Calculated properties

- Al1 Ga1 N2, slab model of the (11-20) surface, around 8 Å in thickness: LDA conduction band minimum below the vacuum level 3.76 eV
- Br4 K1 Sc1(010) surface (space group Cmmm), 15.9 Å slab: HSE06 conduction band minimum below the vacuum level 3.88 eV
- Ag1 Ga1 O2(11-20) surface (space group P3m1), 6.3 Å slab: PBE conduction band minimum below the vacuum level 5.26 eV
- Bi3 Sb1 Te6 (space group Pm), isolated sheet, thickness of 2 layers: PBE+D3(BJ) (remark: doubtful) conduction band minimum below the vacuum level 4.41 eV